At the r2SCAN level, a neutral P interstitial in In2AlP3 [Pm] (24-atom cell) (remark: doubtful: the moment doesn't fit the electron count, so bands are partly filled on this k-mesh) shows a net spin magnetisation per cell of 0.778 μB and a max. atomic spin moment ms of 0.197 μB.
At the TASK level, a film, in (110) orientation, of Ba2AuP (thickness: approx. 8 Å, indexing: ordered cell, substitution: Sb for outermost P) shows an ionization energy of 2.75 eV.
At the r2SCAN level, substitutional silicon on the arsenic site (SiAs) (site 2 of 4) in Ga8N3As4Sb [P3m1] (x_Si = 8.33%) shows a unit-cell edge length a of 3.733 Å, a length of lattice vector c of 24.97 Å, a doped-site bond distance d_avg, averaged over the 4 nearest neighbours of 2.310 Å and a change in cell volume per atom of -0.459 %.
According to PBEsol, a (100) film of BaZrN2 (about 10 Å thick) has a unit-cell edge length a of 4.138 Å, a lattice parameter b of 8.320 Å, an average nearest-neighbor distance of 2.188 Å and a separation of the outermost nuclei along the surface normal of 8.255 Å.